First-principles data

Within DD-RSH-CAM with spin-orbit coupling, In8Ga3N11 (P21) is found to have a calculated band gap of 1.2 eV.
rhombohedral Mg10ZnO10(OH)F (R-3m, #166) was studied in r2SCAN+rVV10, where its net magnetic moment equals 0.0 μB per atom.
HoCoC (P42/mmc) was studied in r2SCAN (remark: 4f moments left out), where its largest atomic moment equals 1.32 μB, its magnetisation equals 0.00 T, its size of the spin polarisation at Fermi level equals 0.00 % and its lead of parallel spins over the best other order equals -63 meV per magnetic atom.
Within HSE06, orthorhombic Na2PdS (Cmcm, #63) is found to have a formation energy of -0.9 eV per atom.
Within r2SCANh, cubic PaCoSn (F-43m, #216) is found to have a volume of 22 Å³ per atom.
Within PBEsol, cubic ScAlW3O12 (P213, #198) (remark: with most of the surface rearranged) is found to have a flatness of the equilibrium shape of 1, an elongation of the equilibrium shape of 1 and a sphericity of the equilibrium shape of 0.95.
Within r2SCAN, the (001) facet of tetragonal AgHg2GaS4 (I-42m, #121) is found to have a surface energy of 0.2 J/m².
The (011) facet of orthorhombic Er2RhSi2B (Fddd, #70) was studied in r2SCAN+rVV10, where its work function equals 4.1 eV.
Within r2SCAN, rhombohedral MnFe3Si4 (R3, #146) is found to have a largest atomic moment of 2.22 μB, a magnetisation of 0.68 T, a size of the spin polarisation at Fermi level of 80 % and a lead of parallel spins over the best other order of 12 meV per magnetic atom.
Within HSE06, rhombohedral Li2VF6 (R-3, #148) is found to have a calculated least direct gap of 2.79 eV.
Within r2SCAN, the (10-1) surface of Na4Li3Ag2Mg3Te8 (P1) is found to have a surface energy of 0.3 J/m².
Within r2SCAN+rVV10, triclinic LiHCO3 (P-1, #2) is found to have a volume of 9 Å³ per atom.